{"compound": "boron iodide", "space_group": "P63/m", "system": "at p = 8 GPa", "method": "LDA", "volume per atom [Å³/atom]": 25.8}